DFT results

Compound	Space group	System	Method	Softest optical mode frequency at q = 0 (negative if unstable) [cm-1]
Co₁₂PdRu₃	P6̄m2	-	MACE-MPA-0 (machine-learned potential)	101.1
BaSrSnO₄	Cmcm	-	MACE-MPA-0 (machine-learned potential)	-76.28
Sc2Ru3Co	R-3m	-	LDA	105.2
CBr2Se4	Pna21	at 0.5 GPa	rVV10	17.44
TaNb₅N₆	Amm2	-	PET-OMat-S (machine-learned potential)	157.5
Cd2SnSiAs4	I-42m	-	PET-MAD-S 1.6 (machine-learned potential)	56.69
Cd2Zn4Se3S3	P1	-	Stillinger-Weber (force field)	86.94
Sc₂Co₃Ga	R3̄m	-	MACE-MPA-0 (machine-learned potential)	94.25